DFT results

Calculations on interstitial N in α-quartz SiO2 [P3221] (charge -1, C1 symmetry, atom: the defect's N, with 1 O and 2 Si as neighbours) with r2SCAN yield an Einstein frequency along the stiffest axis (all other atoms fixed) of 995 cm^-1, an Einstein wavenumber along the intermediate principal axis (all other atoms fixed) of 788 cm^-1 and an Einstein wavenumber along the softest principal axis (all other atoms fixed) of 363 cm^-1.

With LAK on r2SCAN geometries, we obtain for an H atom (of a hydroxyl; nearest O at 1.009 and 1.62 Å; its O has Ga at 1.98 Å (which has 3 O), In at 2.28 Å (5 O), In at 2.30 Å (6 O)) at interstitial H (charge -1; as a hydroxyl; nearest metals Ga at 2.4 Å, In at 2.7 Å, In at 2.8 Å, In at 2.8 Å and In at 3.2 Å) in non-crystalline In-Ga oxide of metal composition In:Ga = 2:1 (remark: such values missed their lab check, which had only other elements; a learned potential made the glass; it may ionize in a larger cell; metals trap two of the electrons, and in HSE06 such forms are almost never as stable as charge +1) a ²H quadrupole coupling C_Q (eQV_zz/h) of 0.173 MHz and an asymmetry parameter of the nuclear quadrupole interaction of 0.08.

Calculations on the transition state of the gas-phase ligand exchange MoH2Cp2 + AlH3 → MoH3Cp + AlH2Cp (S = 0 pathway, step 2 of 2) with ωB97X-D3(BJ) yield a d(Al–C) for the bond formed by the reaction of 1.97 Å and a Mayer bond order (MBO) of the Al–C bond created during the reaction of 0.99.

With HSE06-D3//r2SCAN+rVV10, we obtain for hexafluoroacetylacetone (enol) adsorbed on chlorinated monoclinic HfO2(-111), with 2.3 terminal Cl and 6.9 bridging Cl per nm² (undissociated, 0.76 molecules/nm²) (remark: not checked against measurements) an adsorption energy (negative if bound) of -0.55 eV.

Calculations on C_S point defect in a free-standing Cairo-pentagonal PdS2 monolayer with rev-vdW-DF2 (remark: not checked against measurements) yield a formation energy when neutral (from graphite and α-S) of 2.49 eV.

With r2SCAN, we obtain for a free-standing 0.62 nm thick (111) film of NiSi2 [Fm-3m] (6 atomic layers, both faces Si-terminated and cut 0.78 Å above the next Ni layer, with 8 N atoms/nm² adsorbed in an ordered layer on the top face) (remark: the adsorbed layer is unstable against desorbing as molecules) a vertical distance of nitrogen above the slab's uppermost atom of 0.68 Å, a minimum distance between adsorbed N and its nearest Si neighbor of 1.70 Å and a minimum distance between adsorbed N and its nearest Ni neighbor of 1.96 Å.

Calculations on gaseous nBuSH (name: 1-butanethiol) with ωB97X-D3(BJ) yield a shortest C–H bond length of 1.100 Å, a longest bonded C–H distance of 1.105 Å, a C–C bond length of 1.528 Å, a bond length r(C-S) of 1.813 Å and a bond length r(S-H) of 1.343 Å.

Calculations on the gas-phase dissociative ionization e⁻ + ZrCpBr2 → ZrBr2⁺ + Cp + 2 e⁻ with PBE0-D3(BJ)//ωB97X-D3(BJ) (remark: not checked against measurements) yield a thermochemical reaction threshold ΔE(0 K) of 11.85 eV.

Calculations on the electron-induced dipolar dissociation of gaseous CF3CHFCF3 into F⁻ and rearranged CF3CHCF3⁺ (parent molecule: 1,1,1,2,3,3,3-heptafluoropropane) with ωB97M-V//ωB97X-D3(BJ) (remark: not checked against measurements) yield a thermochemical reaction threshold ΔE(0 K) of 10.59 eV.

Calculations on an oxygen interstitial defect paired with a hydrogen interstitial defect in β-Si3N4 [P63/m] (M_tot = 1 μ_B at q = -2, M_tot = 0 μ_B at q = -3, metastable state at q = -3) with HSE06 (remark: one charge is never the lowest (negative U); the pair isn't bound at some charges; from an extrapolated curve; such values missed their lab check) yield a Franck–Condon shift dFC in charge state -3, from the geometry of charge state -2 of 1.58 eV and a Huang–Rhys S of the final charge state -3 after a vertical transition at the geometry of charge state -2 of 29.

Calculations on rutile-structured TiO2 with Ti-site Ce substitution (4 in 8 f.u.) (single quasirandom supercell with P1 symmetry at zero stress) with PBEsol (remark: not checked against measurements; the rutile cell is partly reconstructed) yield a lowest Γ-point optical phonon frequency (24-atom cell, no LO-TO splitting) of 62 cm^-1 and a highest optic-mode wavenumber at the Brillouin-zone centre (cell of 24 atoms, LO–TO splitting omitted) of 798 cm^-1.

With r2SCAN+rVV10, we obtain for the reaction La-O + NH3 → La-NH2 + H-O of one molecule with one La-O bond in amorphous LaAlO3 (at one 2.28 Å bond picked for a low transition state, with the attacked La bonded to 6 O, and the leaving O to 3 La at angles of 103° and 114° to the bond, with the molecule beside it, before it reacts) (remark: a learned potential made the glass; other bonds change too) a net charge on the attacked La by Bader partitioning of 2.11 e, an AIM charge on the departing oxygen atom of -1.34 e, a Bader charge of the nitrogen from the molecule of -1.47 e and a QTAIM charge of the transferred H atom of 0.44 e.

With ωB97M-V//ωB97X-D3(BJ), we obtain for the gas-phase electron-impact dissociative ionization e + W(C6H6)(CO)2 → W(CO)2⁺ + C6H6 + 2e (remark: not checked against measurements; a ground state's spin is unsure) a thermochemical reaction threshold ΔE(0 K) of 10.64 eV.

With r2SCAN, we obtain for silicon replacing zirconium paired with carbon replacing oxygen in m-ZrO2 (charge +4, at a 3-fold site of O, C1 symmetry, local vibrational mode: the 3rd highest of 3) a mode kinetic energy fraction on O at 1.30 Å from the defect's C of 0.27, a mode kinetic energy fraction on O at 1.26 Å from the defect's C of 0.27, a fractional contribution of the defect's silicon atom to the kinetic energy of the mode of 0.20, a fractional contribution of the defect's carbon atom to the kinetic energy of the mode of 0.16 and a mode kinetic energy fraction on O at 1.70 Å from the defect's Si of 0.07.

Calculations on an ordered monolayer of the sulfonic acid C4H10O3S (R-SO3H → RSO3* + ½ H2, R = butyl) on adsorbate-free Cu(111) surface (packing density 4.55 molecules/nm², 1 per supercell) with BEEF-vdW on rev-vdW-DF2 geometries (remark: not checked against measurements) yield an average reaction energy per adsorbate (uncoated surface and gas as reference, negative = favourable) of -0.86 eV and a Φ_bare of 4.97 eV.

Calculations on defect complex of Al_Zn and H near the interface of amorphous Al2O3 on amorphous InGaZn4O7 (0.1 Å deep in a-InGaZn4O7, measured from interface 1) with r2SCAN (remark: one site in one model; the passivant doesn't stay bonded at the defect; its depth differs with its charge; this method missed its lab check) yield an oxygen-hydrogen bond length, charge state +2 of 0.978 Å, a harmonic O-H stretch frequency at charge +2 of 3451 cm^-1, an anharmonic O–H stretching frequency, charge state +2 of 3192 cm^-1, a harmonic O–²H stretching frequency, charge state +2 of 2513 cm^-1 and an O-D stretch frequency including anharmonicity, defect charge +2 of 2376 cm^-1.

With rev-vdW-DF2, we obtain for CH3O* → HCHO* + H* on N/Ti-terminated TiN(100) (remark: not checked against measurements) a ΔE_rxn (species adsorbed separately) of 1.33 eV.

With r2SCAN-D4/SMD//B3LYP-D4 with no outer waters, we obtain for the aqueous conversion of [Zr(CHO2)(OH)3(H2O)2] (distorted octahedral, singlet, ligand bound by 1 carboxyl O) to [Zr(CHO2)(OH)3(H2O)] (octahedral, singlet, ligand bound by 2 carboxyl O) (balanced by liquid water; ligand, in any protonation state: formate) (remark: not checked against measurements) a standard free energy change ΔG° at 25 °C of 14.1 kJ mol⁻¹.

With DD-PBE0 on HSE06 geometries, we obtain for fluorine replacing carbon in zinc-blende SiC (3C polytype, charge +2, spin 1/2, about C3v symmetry, nucleus: C with 4 Si at 1.87 to 1.89 Å, 3.57 Å from the atom with the most spin, mean of 3 alike) (remark: probably depends on the cell's size) a ¹³C isotropic hyperfine parameter a_iso of 11.9 MHz, a dipolar ¹³C hyperfine coupling constant T (A∥ = a_iso + 2T) of 0.07 MHz and a Voronoi spin population of the atom of 0.002 electrons.

With r2SCAN, we obtain for Au on Ti's site in alpha-Ti [P63/mmc] (remark: the same calculation in PBEsol missed its lab check) a minimum principal component of the elastic dipole tensor (positive = expansive) of -2.0 eV, a P2, elastic dipole tensor eigenvalue with P1 ≤ P2 ≤ P3 (positive for expansion) of -2.0 eV and a largest eigenvalue of the defect force-dipole tensor (positive when the defect expands the lattice) of 0.1 eV.

With scalar-relativistic r2SCAN, we obtain for a free pair of neutral scandium and zirconium atoms (energies in the center-of-mass system, collision at zero impact parameter, lowest state found) (remark: not checked against measurements) a classical turning point at 1000 eV of 0.569 Å and a classical turning point at 3000 eV of 0.390 Å.

With harmonic transition-state theory on r2SCAN+rVV10//rev-vdW-DF2, we obtain for loss of the cyclo-CCHCHCHCH ligand from Ir(cyclo-CCHCHCHCH)(C2H4)2* to the Ir(111) surface, leaving Ir(C2H4)2* (remark: the same calculation in rev-vdW-DF2 missed its lab check on barriers; the saddle has no imaginary mode on a rigid slab; the saddle is mainly another motion than the bond's breaking) a log10(kf/s⁻¹) at 200 °C of 4.7, a log10(kf/s⁻¹) at 300 °C of 6.3, a log10(kf/s⁻¹) at 400 °C of 7.4 and a log10 of the site-normalized backward rate constant in s⁻¹ at unit coverages, 300 °C of 9.1.

Calculations on the gas-phase reaction [InH2(OiPr)]2 → 2 InH2(OiPr) with a collision-limit estimate on CCSD(T)//PBE0-D3(BJ) (remark: not checked against measurements) yield a log10(k∞,max/s⁻¹) at 200 °C of -3.5, a log10(k∞,max/s⁻¹) at 300 °C of 0.7 and a log10(k∞,max/s⁻¹) at 400 °C of 3.7.

With PBEsol, we obtain for wurtzite-structure AlN ((0001) film, +1% biaxial strain, single-domain) (remark: not checked against measurements) an elastic stiffness coefficient c11 (Voigt notation) of 361 GPa, an elastic stiffness coefficient c12 (Voigt notation) of 122 GPa, an elastic stiffness coefficient c13 (Voigt notation) of 106 GPa, an elastic stiffness coefficient c33 (Voigt notation) of 325 GPa and an elastic stiffness coefficient c44 (Voigt notation) of 115 GPa.